WSSe [Pm] | PBE+D3(BJ) | atomic volume: 18.7 Å3/atom
GeTiO4 [F-43m], using the GeSiO4 cell parameters | DFT-PBEsol | mean distance d_avg of the 4 nearest atoms from the Ti site: 1.692 Å
ZnNi4Zr [F-43m] | DFT-PBE | DOS within ~0.2 eV of EF: 0.609 states/eV per atom
BaAg2PAs [I4mm], on the lattice of BaCu2PAs | DFT (LDA) | DOS within ~0.2 eV of EF: 0.445 states/eV per atom